First-principles data

- La2RuScO6 [I4/m]: r²SCAN net magnetization 0.10 μB/atom
- defect chalcopyrite ZnGa2S4 [I-4]: rev-vdW-DF2 V/N 20.8 Å³ per atom